Simulation summary

Calculations on the reaction Si-O + H2O → Si-OH + H-O of one molecule with one Si-O bond in Si32P4O74 supercell representing PSG with Si/P = 8 (mean from a sample of 3 typical bonds) with r²SCAN on r²SCAN+rVV10 geometries (remark: barely checked against measurements; the glass is a bond-switching model; probably about 0.2 eV too low, to judge by coupled cluster on molecules; at some sites it includes a lasting rearrangement of the glass) yield a transition-state energy relative to the gas-phase molecule and pristine glass of 1.60 eV.
Calculations on an O atom (bonded to 2 In and 1 Zn; 3.26 Å from the defect) at interstitial H (charge -1; as H on metal; nearest metals Zn at 1.6 Å, In at 2.0 Å, Zn at 3.0 Å, Ga at 3.1 Å and Zn at 3.2 Å) in amorphous indium gallium zinc oxide with an atomic ratio of In:Ga:Zn = 5:1:6 with HSE06 on r²SCAN geometries (remark: such values missed their lab check; a learned potential made the glass; usually not the lowest form at this charge) yield an oxygen-17 quadrupolar coupling C_Q of 4.05 MHz.
With r²SCAN+rVV10, we obtain for an unsupported 2-cation-layer (111) slab cleaved from ferroelectric o-HfO2 (Pca21) (polar axis ∥ c, 1×2 cell (90 Å²), 1 O²⁻ per cell adsorbed on the (+) face and as many removed from the (−) face, signs from as-cut P) (remark: not checked against measurements; the film left that phase as it relaxed, and what it became depends on the search; the k-mesh can miss a band edge) an ionization energy at the positive polar face of 6.76 eV, an IE of the P⁻ face of 7.24 eV, a P+ surface electron affinity of 2.21 eV, an electron affinity (negative polarization face) of 2.69 eV and a calculated band gap E_g (counting any surface states) of 4.5 eV.
With PBEsol on r²SCAN+rVV10 geometries, we obtain for a ferroelectric Pca2_1 Hf0.5Zr0.5O2(001) film sandwiched between W(110) electrodes under short-circuit conditions (8 cation planes thick, ordered alloy, bcc W strained to fit the film, abrupt single-domain model, polarization counted from cubic fluorite, with Ti in place of all the outermost cations at its top interface) (remark: not checked against measurements; such voltages were far off in lab checks, mostly with the wrong sign) a V_bi at D = 0 (top electron barrier minus bottom) of 0.05 V.
Calculations on a surface Zn atom (bonded to 4 O, and to Cl of the adsorbate; 1.0 Å below the adsorbate-free surface's top heavy atom) beside the adsorbed product of the step O-H* + MoO2Cl2 → O-MoO2Cl* + HCl on hydroxylated wurtzite ZnO(0001), with 5.6 bridging OH per nm² (coverage 0.92 per nm²) with PBEsol ΔSCF on r²SCAN+rVV10 geometries (remark: its lab check passed, but had no case like this; the slab has an unscreened polarization field; the slab's own field lowers the top's lines by roughly 0.2 eV against the substrate's; its calibration, in a metal, may not carry over; the product may have lower forms) yield a BE(Zn 2p3/2) relative to E_vac of the surface prior to adsorption (single-line experimental calibration) of 1024.37 eV.
With DFT-r2SCAN, we obtain for Ru substituting for Al at the Σ3 (112)[1-10] symmetric tilt grain boundary in CsCl-type RuAl (one antisite atom per 0.87 nm²) (remark: not checked against measurements; the host has moments that may be an artifact) an embrittling potency per antisite atom in the Rice-Wang model, in the sign convention negative = embrittler and positive = cohesion enhancer, for the most stable site on either fracture surface of 0.77 eV, a change in the work of separation per unit area, antisite atom at its most stable site on either fracture surface of 0.14 J/m² and a free-surface segregation energy of an antisite atom from a substitutional site in bulk RuAl to its most stable site on either fracture surface (negative if bound) of -0.22 eV.
With DFT-PBEsol, we obtain for Cu at the Σ5 (210)[001] symmetric tilt grain boundary in fcc Al (one solute atom per 0.89 nm²) (remark: only its sign in r2SCAN was checked against measurements) a Rice-Wang change in work of separation per solute atom, solute at its most stable site on either fracture surface (negative if embrittling) of 0.43 eV.
With DFT-r2SCAN, we obtain for N on O's site in amorphous In-Ga-Zn oxide (In:Ga:Zn = 1:4:1) (at an O site originally bonded to Ga at 1.83 Å, Ga at 1.87 Å, Ga at 1.97 Å) (remark: a learned potential made the glass; not checked against measurements, and a related check on crystals missed; a single hole may be bound too weakly; one site in one model) a correlation energy U of 0.30 eV.
With PBEsol on r²SCAN geometries, we obtain for Au_Ni in NiSi in Pnma, #62 (remark: not checked against measurements) a solution energy of Au relative to bulk Au and bulk Ni of 1.76 eV.
Calculations on vacancy-compensated Er-doped Hf0.5Zr0.5O2 (monoclinic, P21/c) with 6.25% Er on cation sites and 1.56% vacancies on O sites (zero pressure, one Hf15Zr15Er2O63 SQS) with r²SCAN+rVV10 yield an effective coordination number of Er of 6.8, an average bond length of Er of 2.259 Å, an effective coordination number of Hf of 6.6, an average bond length of Hf of 2.123 Å, an effective coordination number of Zr of 6.6 and an average bond length of Zr of 2.137 Å.
With rev-vdW-DF2, we obtain for substitutional Sn at the Ni site 0.2 Å below the Al/Ni-terminated NiAl(110) surface (Sn moves off-site on relaxation) (remark: this method missed its lab check on pure metals) a substitution energy (Sn taken from solid α-Sn, Ni returned to ferromagnetic solid Ni) of 0.27 eV and an E_segr from a like site at 4.2 Å depth to this site (negative if exothermic) of -3.36 eV.
With DFT-HSE06, we obtain for a Ga atom (bonded to 4 As at 2.47 to 2.59 Å; 2.6 Å into the In0.5Ga0.5As from the interface) in a stack of Al2O3 on As-terminated In0.5Ga0.5As(001) (remark: one small model of the interface; the alloy is an ordered stand-in) a ground-state IAO charge of Ga of 0.08 e.
Calculations on an O atom (bonded to 2 In and 1 Ga; 3.53 Å from the defect) at an O vacancy holding one H (charge +1; as H on metal; the missing O was bonded to 3 In and 1 Zn; nearest metals In at 1.8 Å, In at 2.5 Å, In at 2.8 Å, In at 2.9 Å and Zn at 3.0 Å) in low-density a-InGaZnO4 (ρ = 5.53 g/cm³) with DFT-r2SCAN (remark: such values missed their lab check; a learned potential made the glass) yield an oxygen-17 quadrupolar coupling C_Q of 4.88 MHz and an EFG asymmetry parameter η of 0.22.
Calculations on gaseous Al(NEt2)2⁺ (singlet, cation of: bis(diethylamido)aluminium) with ωB97X-D3(BJ) yield a zero-point energy of 7.609 eV.
Calculations on the gas-phase dissociative electron attachment e⁻ + In(Me-amd) → In + Me-amd⁻ (Me-amd: N,N'-dimethylacetamidinato) with PBE0-D3(BJ)//ωB97X-D3(BJ) (remark: not checked against measurements) yield a thermochemical threshold at 0 K of 1.56 eV.
With RPA@PBEsol//r²SCAN+rVV10, we obtain for AlMe3 adsorbed on Ru(0001), with a quarter layer of O in hcp hollows (2×2) (molecular adsorption, coverage 0.99 nm⁻²) (remark: not checked against measurements; partly dissociated, with a bond stretched by over 18%; counts from the monomer, though the vapour can be largely dimers; at best metastable, as a reacted form is lower in r2SCAN+rVV10) an adsorption energy (negative if bound) of -1.37 eV.
With rev-vdW-DF2, we obtain for atomic Si overlayer on TaSi2(10-12), Si-terminated surface (supercell area of 1.53 nm²) a work function Φ at 7.9 nm⁻² of 4.83 eV, an average Bader charge per adsorbate at a coverage of 7.9 nm⁻² of -0.08 e, a work function Φ at 13.8 nm⁻² of 4.75 eV and an average Bader charge per adsorbate at a coverage of 13.8 nm⁻² of -0.04 e.
With BEEF-vdW on rescaled rev-vdW-DF2 geometries, we obtain for Ag in place of one Rh atom 0.8 Å below the Si-terminated MnP-type RhSi(011) surface (axes b < a < c) (remark: the same calculation in rev-vdW-DF2 missed its lab check on pure metals) an energy to replace one rhodium atom with silver using the elemental solids as reservoirs of 1.72 eV and an E_segr from a like site at 3.3 Å depth to this site (negative if exothermic) of -0.53 eV.
Calculations on the reaction Hf(OiPr)4 → C12H27HfO4* + H* (by C-H scission, on the surface's metal atoms; Hf(OiPr)4 = tetraisopropoxohafnium) on bare TiN(100) surface (1.78 nm² surface unit cell, gas-phase pressure of 10 Pa) with transition-state theory on rev-vdW-DF2//r²SCAN+rVV10 (remark: this method missed its lab check on sticking probabilities) yield an Arrhenius E_a of the reaction from the adsorbed state at 250 °C of 1.67 eV, a log10 of the surface reaction rate constant relative to the adsorbed state, k in s⁻¹, T = 250 °C of -3.7, a log10 of the rate constant of the reverse reaction in s⁻¹ at 250 °C of 4.6 and a log10 γ (γ = reaction probability per collision) at 250 °C of 0.0.
With ωB97M-V//r²SCAN+rVV10, we obtain for the reaction La* + 3 F* + 2 PMe3(g) → La vacancy + LaF3(PMe3)2(g) at a top La atom (originally bonded to 9 F) on LaF3(0001) (1.33 nm² cell) (remark: not checked against measurements) a total reaction energy per atom removed of 4.93 eV.
Calculations on a surface Y atom (bonded to 4 O and 2 F; 0.9 Å below the surface's top heavy atom) of fluorinated (111) surface of cubic bixbyite Y2O3 with 9.3 F atoms per nm² with r²SCAN on r²SCAN+rVV10 geometries (remark: one of several forms of this termination) yield an atoms-in-molecules (AIM) charge on Y in the ground state of 2.27 e and a net Bader charge of the core-ionized yttrium atom, core-hole charge included of 2.60 e.
Calculations on atomic H adsorbed on Ge(100)-(2×1), with one OH and one H on each dimer, and every OH on the same side of the row (coverage 0.78 per nm², reacted: OH2 (with OH from the surface, unbound)) with r²SCAN+rVV10 (remark: not checked against measurements; other products may be lower) yield a reactive adsorption energy from the gas (negative if exothermic) of -1.89 eV.
With DFT-r2SCAN, we obtain for Cu_i in IrO2 in P4_2/mnm, #136 (remark: not checked against measurements; a structure wasn't relaxed in its final electronic state) an E_sol(Cu) vs. bulk Cu of 2.83 eV.
Calculations on an O atom (bonded to 3 W at 2.09 to 2.15 Å and 1 Hf at 2.25 Å; 1.4 Å outside the electrode's outer plane) in a stack of amorphous HfO2 layer between (110)-oriented tungsten electrodes with an additional 6.2 oxygen atoms per square nanometre with PBEsol ΔSCF on r²SCAN geometries (remark: atoms' shifts narrowly missed their lab check; one small model of the interface; the stack has a lower, rebuilt form; the shift's zero is unsure by a few tenths of an eV) yield an O 1s binding energy shift relative to the average in amorphous HfO2 at 3 to 5.5 Å from the metal of 0.17 eV, an initial-state O 1s binding-energy shift, referenced to the average in the a-HfO2 at 3–5.5 Å from the metal of 0.94 eV and a final-state (relaxation) component of the O 1s chemical shift referenced to the mean peak position in amorphous HfO2 at 3 to 5.5 Å from the metal of -0.77 eV.